DFT results

When RbMgAsBr3Cl3 in P1 is calculated with r2SCAN+SOC, the excess enthalpy over a mechanical mixture of P312 RbMgAsCl6 and P312 RbMgAsBr6 is -1.231 meV/atom.